LaLuSc2O6 (space group P-3m1), +1% biaxial strain in the (0001) plane by CHGNet 0.3.0 (machine-learned potential) → strain energy Es 1.713 meV per atom, direction-averaged in-plane stress σip (positive for tension) 1.937 GPa
Fe2Si3 (space group P-4c2), +2.25% biaxial strain in the (001) plane, other dimensions held by DFT-PBEsol (remark: doubtful) → strain energy Es 17.56 meV per atom